First-principles data

| Crystal | System | Method | Remark | Result |
|---|---|---|---|---|
| N₂O* → N₂* + O* on Cp-precovered Ru(0001) (1.9 Cp/nm²) | surface cell area 1.59 nm² | RPBE//rev-vdW-DF2 | - | reaction barrier measured from the adsorbed reactant 0.15 eV; Ea of the reverse step, with the products adsorbed apart as the reference 2.87 eV; apparent activation energy relative to the gas-phase reactant -0.18 eV |
| loss of one H atom from adsorbed CH₂CHCC to the Si/Ti-terminated Ti₅Si₃(0001) surface, leaving CHCHCC* and H* | - | RPBE//rev-vdW-DF2 | not checked against measurements; the program warned about an electronic state | energy change of the surface reaction, each species adsorbed on its own -0.61 eV |